RaPbCl$_4$ [P4/mmm, no. 123] by r2SCAN+rVV10 -> nearest-neighbour Pb–Cl distance 3.06 Å, nearest-neighbour Ra–Cl distance 3.20 Å
La$_2$(SO$_4$)$_3$ [R$\bar{3}$c, no. 167] by r²SCAN -> unsigned quadrupole coupling constant (QCC) of S 0.538 MHz, highest ν$_{NQR}$(S) 0.269 MHz
Ho(TeO$_3$)Cl [Pnma, no. 62] by r²SCAN -> compression modulus 45 GPa
Sc6Ni5Pd [Cmmm] by r²SCAN -> reflectance dip wavelength 520 nm, R at the reflectance dip 33 %